Computed values

crystal  space group  system  method  remark  result
monoclinic HfO2  P21/c  Sn incorporated on the Hf sublattice paired with N incorporated on the O sublattice, charge 0, spin 1/2, on the O site with 3 Hf at a mean 2.08 Å, about C1 symmetry, nucleus: O with 3 Hf at 2.04 to 2.15 Å, 2.75 Å from the atom with the most spin  HSE06 hybrid DFT  this charge is never the stable one  principal ¹⁷O hyperfine value (smallest in size) -7.09 MHz; principal ¹⁷O hyperfine value (middle in size) -7.38 MHz; principal ¹⁷O hyperfine value (largest in size) -25.6 MHz; core-polarization part of the isotropic ¹⁷O hyperfine coupling 4.91 MHz
amorphous InGaZnO_x (In/Ga/Zn molar ratio 10/1/1)  -  In atom (bonded to 6 O; 2.71 Å from the defect) at interstitial H (charge +1; as a hydroxyl; nearest metals In at 2.7 Å, In at 2.7 Å, In at 2.7 Å, In at 3.2 Å and In at 3.2 Å)  LAK on r2SCAN geometries  such values missed their lab check, which had only other elements; a learned potential made the glass; the structure isn't a minimum in HSE06  quadrupole coupling C_Q of ¹¹⁵In -221 MHz
XeF2 adsorbed on bare GaAs(110)  -  coverage 0.74 per nm², reacted: split into Xe (unbound), F (on Ga) and F (on As), 2 Xe-F bonds opened  ωB97M-V//r2SCAN+rVV10  the same calculation in r2SCAN+rVV10 missed its lab check  reactive adsorption energy from the gas (negative if exothermic) -5.40 eV
α-Al2O3  R-3c  As incorporated on the O sublattice, M_tot = 0 μ_B at q = +5, M_tot = 1 μ_B at q = +4  HISS  it has rearranged away from the named sites; an unsure charge correction; such values missed their lab check  emission width at 0 K (electron capture at charge +5) 0.73 eV; emission width at 0 K (hole capture at charge +4) 0.72 eV
uncovered (111) face of CoSi2 with a terminal silicon–cobalt–silicon trilayer  -  W atom (in Cl2OW; bonded to O and 2 Cl, and to 3 Si and 3 Co of the surface) of reacted WOCl4 (split into Cl2OW (on Co and Si), Cl (on Si) and Cl (on Co and Si)), θ = 0.91 nm⁻²  r2SCAN ΔSCF on r2SCAN+rVV10 geometries  its lab check passed, but had no case like this; its calibration, in a metal, may not carry over; other products may be lower; less sure for a transition metal in a compound  core-level W 4f7/2 binding energy (from the Fermi level, calibrated to one measured line) 31.94 eV
amorphous Ga-Zn oxide (Ga:Zn = 2:1)  -  Ga atom (bonded to 4 O; 3.22 Å from the defect) at interstitial H (charge -1; as H on metal; nearest metals Ga at 1.6 Å, Zn at 1.8 Å, Ga at 3.0 Å, Ga at 3.1 Å and Ga at 3.2 Å)  r2SCAN meta-GGA  such values missed their lab check; a learned potential made the glass; usually not the lowest form at this charge; includes a lasting rearrangement of the glass  quadrupole coupling C_Q of ⁷¹Ga 15.7 MHz; field-gradient asymmetry η 0.81
diffusion of the interstitial F along the (211) twin boundary in θ-CuAl2  -  -  RPBE  not checked against measurements  segregation energy from the same defect in bulk CuAl2 (negative if bound) -0.38 eV
Si(001)-2×1 with adsorbed H on all spectator sites  -  band of the antisymmetric Si-C stretch of C bonded to four Si (mixed with the rock of SiH2 bonded to C and Cl; the higher in wavenumber of 2 such; one mode per cell) at the reacting site after the step SiH2Cl2(g) → SiH2Cl* + Cl* (at the two atoms of one dimer (bare Si and bare C)), computational cell 2.4 nm² in area  r2SCAN+rVV10  the product may have lower forms  harmonic wavenumber 638 cm-1; harmonic wavenumber with D in place of H 616 cm-1
monolayer of Al2SeTe2 adopting the α-In2Se3 structure, layer sequence Te–Al–Se–Al–Te from top to bottom  -  octahedral-metal form with centred middle anion (AbCaB), at the polar phase's lattice  HSE06 on r2SCAN+rVV10 geometries  not checked against measurements  energy relative to the polar form 640.51 meV per 5-atom cell
wet-etch step in which aqueous H2O2 breaks the Ge-O bond of the SiGe cluster model Ge(SiH3)3-OH while keeping its own O-O bond  -  adduct-free direct pathway, 1 M etchant, 3 added explicit waters  ωB97M-V/SMD//B3LYP-D4  this method missed its lab check  gas-phase electronic part of the Gibbs energy barrier at 25 °C 8.6 kJ/mol; continuum solvation part of the Gibbs energy barrier at 25 °C 36.0 kJ/mol; zero-point part of the Gibbs energy barrier at 25 °C -2.9 kJ/mol; thermal enthalpy part of the Gibbs energy barrier at 25 °C -4.6 kJ/mol; entropic (-TΔS) part of the Gibbs energy barrier at 25 °C 63.8 kJ/mol
freestanding (001)-oriented tetragonal ZrO2 (P42/nmc) thin film with a thickness of 4 cation layers  -  top and bottom surfaces each with 2 H2O added per 26 Å², Miller indices of the 3.6 × 3.6 × 5.2 Å cell  HSE06 on r2SCAN+rVV10 geometries  not checked against measurements; it may have no barrier to the lower form; sensitive to the arrangement of H; only metastable  change in ionisation energy from the bare film (from the bulk band edge, mean of both faces) -2.68 eV
HfSiO4  I41/amd  missing O atom paired with N incorporated on the O sublattice, charge +3, C1 symmetry, local vibrational mode: the highest of 2, an asymmetric O-N-Si stretch, in a phonon gap  RPBE at r2SCAN's lattice  its lab check passed, but had no case like this  harmonic wavenumber 755 cm-1